Task: estimate the rev-vdW-DF2 result for solid Ru(C10H14)(acac)2 (C10H14 has SMILES CC1=CCC2C=CCC1C2) (molecular crystal, space group P21/c, 4 formula units per primitive cell).
Answer: crystal density 1.559 g/cc and lattice parameter along the unique axis 14.884 Å

Q: What does r2SCAN+rVV10 give for polar orthorhombic (Pca21) Hf₀.₅Zr₀.₅O₂ with Al on 12.5% of the cation sites and compensating vacancies on 3.12% of the O sites ((111) thin film under 0% biaxial strain, one quasirandom Hf₁₄Zr₁₄Al₄O₆₂ supercell) (remark: the polar phase is strongly distorted; a more distorted form of the stress-free polar phase is lower)?
A: The theoretical density is 7.704 g/cc and the effective polar phonon frequency is 245 cm^-1.

Task: estimate the GGA-PBEsol result for randomly placed interstitial C atoms in Ti (P63/mmc) (12.0 per 100 lattice sites).
Answer: calculated density 4.68 g/cc and volume dilatation referred to a perfect lattice of as many sites (uncertain by no less than 0.5 percentage points) 4.7 %

Task: estimate the r2SCAN+rVV10 result for Ce-doped polar orthorhombic HfO₂ (Pca2₁) with Ce on 6.25% of cation sites ((111) thin film under +3% biaxial strain, one quasirandom Hf₃₀Ce₂O₆₄ supercell).
Answer: theoretical density 9.925 g/cc and effective polar phonon frequency 264 cm^-1